Task: estimate the r2SCAN meta-GGA result for Ce on Ta's site in ferroelectric LiTaO3 in R3c.
Answer: shortest Ce–O bond length, q = +3 2.09 Å, Ce dopant offset from the lattice site at q = +3 0.23 Å, shortest Ce–O bond length, q = +1 2.09 Å, Ce dopant offset from the lattice site at q = +1 0.19 Å, shortest Ce–O bond length, q = -1 2.14 Å and Ce dopant offset from the lattice site at q = -1 0.06 Å

Task: estimate the DD-RSH-CAM result for Ce on Mg's site in MgAl2O4 spinel in Fd-3m.
Answer: shortest Ce–O bond length, q = +2 2.05 Å, Ce dopant offset from the lattice site at q = +2 0.00 Å, shortest Ce–O bond length, q = +1 2.14 Å, Ce dopant offset from the lattice site at q = +1 0.01 Å, shortest Ce–O bond length, q = 0 2.15 Å and Ce dopant offset from the lattice site at q = 0 0.01 Å